Calculated properties

* SrCoRuO5 (C2/c): r2SCAN+U largest atomic moment 2.71 μB, magnetisation 0.11 T, lead of parallel spins over the best other order -254 meV per magnetic atom
* Na2Ir2O7 (Imma): DFT-r2SCAN largest atomic moment 0.74 μB, magnetisation 0.01 T, size of the spin polarisation at Fermi level 39 %, lead of parallel spins over the best other order 36 meV per magnetic atom
* ScGa (Cmcm): DFT-r2SCAN (remark: the magnetic order is undecided) largest atomic moment 0.10 μB, magnetisation 0.06 T, size of the spin polarisation at Fermi level 24 %, lead of parallel spins over the best other order 2 meV per magnetic atom
* UMg3Ir4 (P4/mmm): DFT-r2SCAN largest atomic moment 0.71 μB, magnetisation 0.05 T, size of the spin polarisation at Fermi level 28 %, lead of parallel spins over the best other order 16 meV per magnetic atom
* ZrVSi (I4/mmm): DFT-r2SCAN largest atomic moment 0.86 μB, magnetisation 0.00 T, size of the spin polarisation at Fermi level 0.00 %, lead of parallel spins over the best other order -11 meV per magnetic atom
* Pb8Ti7WO24 (Pm-3m): DFT-HSE06 largest atomic moment 0.32 μB, magnetisation 0.04 T
* Ag8CrSn3Te4S8 (Fmm2): r2SCAN+rVV10 largest atomic moment 2.16 μB, magnetisation 0.00 T, lead of parallel spins over the best other order -7 meV per magnetic atom
* Ni5Ge (Cmme): DFT-r2SCAN largest atomic moment 0.62 μB, magnetisation 0.00 T, size of the spin polarisation at Fermi level 0.00 %, lead of parallel spins over the best other order -4 meV per magnetic atom
* Cu6MnWSe8 (P-4m2): r2SCAN+rVV10 largest atomic moment 3.51 μB, magnetisation 0.10 T, size of the spin polarisation at Fermi level 100 %, lead of parallel spins over the best other order 31 meV per magnetic atom
* CePd2Al2 (P4/nmm): DFT-r2SCAN (remark: the magnetic order is undecided) largest atomic moment 1.01 μB, magnetisation 0.15 T, size of the spin polarisation at Fermi level 6 %, lead of parallel spins over the best other order 0.0 meV per magnetic atom
* Ag8Mg3Ga4RhF28 (P1): DFT-r2SCAN (remark: the magnetic order is undecided) largest atomic moment 0.70 μB, magnetisation 0.02 T, lead of parallel spins over the best other order 0.0 meV per magnetic atom
* BiIn2Te4 (I4/m): r2SCAN+rVV10 largest atomic moment 0.43 μB, magnetisation 0.00 T, lead of parallel spins over the best other order -5 meV per magnetic atom
* RbFe2As2 (I4/mmm): DFT-r2SCAN largest atomic moment 2.96 μB, magnetisation 0.00 T, lead of parallel spins over the best other order -404 meV per magnetic atom
* Ti15VS32 (R-3m): r2SCANh (remark: the magnetic order is undecided) largest atomic moment 0.96 μB, magnetisation 0.01 T
* ErFe4Ge2 (Pnnm): DFT-r2SCAN (remark: 4f moments left out) largest atomic moment 2.68 μB, magnetisation 1.09 T, size of the spin polarisation at Fermi level 14 %, lead of parallel spins over the best other order 19 meV per magnetic atom
* Y7Mn8TiTe8O48 (P-1): r2SCAN+U (remark: the magnetic order is undecided) largest atomic moment 3.37 μB, magnetisation 0.44 T, lead of parallel spins over the best other order 0.0 meV per magnetic atom